{"compound": "tetragonal GdBi2O4Cl", "space_group": "P4/mmm", "method": "r2SCAN", "m_n* parallel to the (001) plane [m₀]": 0.25, "effective mass of electrons along the crystallographic c axis [m₀]": 0.49}
{"compound": "monoclinic Ba2CoInO5", "space_group": "P2_1", "method": "r2SCAN+U", "energy above hull (E_hull) [meV/atom]": 95, "theoretical density [g/cc]": 6.18}
{"compound": "tetragonal Zr2MnGa", "space_group": "P4/mmm", "method": "r2SCAN", "total magnetic moment per atom [μ_B/atom]": 0.00}
{"compound": "monoclinic NiAl", "space_group": "C2/m", "method": "r2SCAN", "plasma frequency ω_p [eV]": 4.83, "Fermi velocity v_F (rms) [×10⁵ m/s]": 5.61, "figure of merit ρ_0λ [×10⁻¹⁶ Ω m²]": 12.6, "ω_p,min [eV]": 3.20, "largest principal value of ω_p [eV]": 6.15, "resistivity × MFP along the best axis [×10⁻¹⁶ Ω m²]": 8.18}
{"compound": "triclinic C12H24Cl2N4NiO18Sr2", "space_group": "P-1", "method": "r2SCAN+U+rVV10 shifted to the HSE06 gap", "long-wavelength refractive index": 1.65, "ε_∞": 2.73, "real part of the complex refractive index at 589 nm": 1.68, "static electronic birefringence": 0.205, "birefringence Δn at 589 nm": 0.228, "Abbe's number": 31}
{"compound": "monoclinic MnV5O12", "space_group": "C2", "method": "r2SCAN+U", "elastic tensor component C44 [GPa]": 26.8, "elastic tensor component C55 [GPa]": 33.1, "elastic tensor component C66 [GPa]": 50.5, "elastic tensor component C15 [GPa]": -0.5, "elastic tensor component C25 [GPa]": -6.2, "elastic tensor component C35 [GPa]": 1.1}
{"compound": "trigonal ZnSnTeO6", "space_group": "P-31c", "method": "r2SCAN", "conduction-band effective mass [m₀]": 0.24}
{"compound": "tetragonal Ti4SnSb", "space_group": "I4mm", "method": "r2SCAN", "enthalpy of formation [eV atom⁻¹]": -0.45}
{"compound": "tetragonal TiPdPt14", "space_group": "P4/mmm", "method": "r2SCAN", "ħω_p (intraband, unscreened) [eV]": 5.10, "minimum unscreened plasma energy over polarizations [eV]": 4.81, "negative of the ratio of the real to the imaginary part of the permittivity at 633 nm": 0.77, "absorptance averaged over the solar spectrum in the opaque limit [%]": 23, "light transmittance τ_v of a 10 nm layer [%]": 15, "spectral width of the hyperbolic regime [eV]": 0.00}
{"compound": "trigonal RbSrBiCl6", "space_group": "P-31c", "method": "r2SCAN+rVV10", "d_NN(Bi–Cl) [Å]": 2.72, "d_NN(Sr–Cl) [Å]": 2.89, "d_NN(Rb–Cl) [Å]": 3.24}
{"compound": "orthorhombic Y6IrIn2", "space_group": "Amm2", "method": "r2SCAN", "plasma frequency ω_p [eV]": 2.48, "Fermi velocity v_F (rms) [×10⁵ m/s]": 2.75, "figure of merit ρ_0λ [×10⁻¹⁶ Ω m²]": 26.2, "ω_p,min [eV]": 1.42, "largest principal value of ω_p [eV]": 3.78, "resistivity × MFP along the best axis [×10⁻¹⁶ Ω m²]": 12.9}
{"compound": "Th3P4-type La3Se4", "method": "r2SCAN+rVV10", "interband imaginary permittivity ε″ at 3 eV": 6.7, "interband imaginary permittivity ε″ at 5 eV": 11}